Simulation summary

compound & system & functional & remark & binding energy E_b of the chlorine 2p3/2 level with respect to the vacuum level of the surface without adsorbates (calibrated to one measured line) [eV] \\
\hline
hydroxylated monoclinic HfO2(-111) surface (2.3 terminal OH/nm², 2.3 bridging OH/nm²) & Cl atom (in Cl3Ge; bonded to Ge, and to Hf of the surface; one of 2 alike) of reacted GeCl4 (split into Cl3Ge (on Hf and O) and Cl (on Hf)), coverage = 0.76/nm2 & HSE06 ΔSCF on r²SCAN+rVV10 geometries & its lab check passed, but had no case like this; other products may be lower & 203.76 \\
clean Ge(100)-p(2×2) with buckled dimers & Cl atom (bonded to Ta; Cl-Ta 2.26 Å) of intact adsorbed TaCl5, coverage = 0.78/nm2 & PBEsol ΔSCF on r²SCAN+rVV10 geometries & its lab check passed, but had no case like this; less sure, as electrons probably drifted into a level that the hole pulls down & 204.24 \\